Q: What does DFT (PBEsol) give for NbTaSi4 [Amm2]?
A: The atomic volume is 14.7 A^3/atom.

Task: estimate the BLYP result for Al<sub>4</sub>Cu [R-3m].
Answer: atomic volume 16.3 A^3/atom